Calculated properties

Q: What does ωB97M-V//ωB97X-D3(BJ) give for gaseous Mo(NH2NH)Cp2Cl?
A: The singlet–triplet splitting E(T) − E(S) is 43.7 kJ/mol.

Task: estimate the r²SCAN-D4//ωB97X-D3(BJ) result for gaseous Ni(SiCl3)Cl.
Answer: singlet–triplet splitting E(T) − E(S) 41.4 kJ/mol

Task: estimate the ωB97M-V//ωB97X-D3(BJ) result for gaseous RuBrCl3 (remark: a ground state's spin is unsure).
Answer: singlet–triplet splitting E(T) − E(S) 29.0 kJ/mol and energy of the quintet relative to the singlet 26.2 kJ/mol

Task: estimate the ωB97M-V//ωB97X-D3(BJ) result for gaseous PtCp(OH)3.
Answer: singlet–triplet splitting E(T) − E(S) 43.9 kJ/mol